We ran SCAN on a 2D sheet of BiIn$_{2}$SbTe$_{6}$ and found that its E$_{vac}$ − E$_{CBM}$ is 5.20 eV. When orthorhombic SnHfSi$_{2}$O$_{8}$ in Pmmm is calculated with RPBE, the calculated E$_{g}$^dir is 1.322 eV. When trigonal K$_{2}$PdC$_{2}$ in P$\bar{3}$m1 is calculated with rSCAN (remark: doubtful), the directionally averaged hole effective mass (harmonic mean) is 0.756 m_0. We ran PBE on BiPbP12 in P-1 and found that its density of states within about 0.4 eV of the Fermi energy is 0.363 states/eV per atom.